DFT results

Q: What does r2SCAN+rVV10 give for C₆H₈MnN₁₀O₂ (space group Aea2, no. 41)?
A: The dE_g/dP is -187 meV/GPa, the computed hydrostatic deformation potential of the gap (dE_g/dlnV) is 5.77 eV, the computed dE_g^dir/d ln V is 5.70 eV, the fractional change in magnetic moment per fractional change in volume is 0.02 and the K is 30.9 GPa.

Task: estimate the r2SCAN result for TlScS₂ (space group P6₃/mmc, no. 194).
Answer: dE_g/dP -9.0 meV/GPa, computed hydrostatic deformation potential of the gap (dE_g/dlnV) 0.50 eV, computed dE_g^dir/d ln V 1.78 eV and K 55.5 GPa

Q: What does r2SCAN+rVV10 give for Ge2SeS3 (space group Cm)?
A: The dE_g/dP is -220 meV/GPa, the computed hydrostatic deformation potential of the gap (dE_g/dlnV) is 2.51 eV, the computed dE_g^dir/d ln V is 1.32 eV and the K is 11.4 GPa.

Task: estimate the r2SCAN result for K₃Rh(C₂O₄)₂Cl₂·4H₂O (space group C2/m, no. 12).
Answer: dE_g/dP 11.6 meV/GPa, computed hydrostatic deformation potential of the gap (dE_g/dlnV) -0.27 eV, computed dE_g^dir/d ln V -0.22 eV and K 23.0 GPa

Task: estimate the r2SCAN+rVV10 result for CHCl3 (space group Pnma).
Answer: dE_g/dP -133 meV/GPa, computed hydrostatic deformation potential of the gap (dE_g/dlnV) 1.29 eV, computed dE_g^dir/d ln V 1.22 eV and K 9.7 GPa

Q: What does r2SCAN give for LiIn(CN₂)₂ (space group Pbcn, no. 60)?
A: The dE_g/dP is -5.2 meV/GPa, the computed hydrostatic deformation potential of the gap (dE_g/dlnV) is 0.32 eV, the computed dE_g^dir/d ln V is 0.41 eV and the K is 61.8 GPa.

Q: What does r2SCAN+U give for Ni₂PdF₆ (space group P-31m, no. 162)?
A: The dE_g/dP is -2.7 meV/GPa, the computed hydrostatic deformation potential of the gap (dE_g/dlnV) is 0.28 eV, the computed dE_g^dir/d ln V is -2.00 eV, the fractional change in magnetic moment per fractional change in volume is 0.04 and the K is 102 GPa.

Q: What does r2SCAN give for ZnRh2O4 (space group Fd-3m)?
A: The dE_g/dP is 10.6 meV/GPa, the computed hydrostatic deformation potential of the gap (dE_g/dlnV) is -2.13 eV, the computed dE_g^dir/d ln V is -2.02 eV and the K is 201 GPa.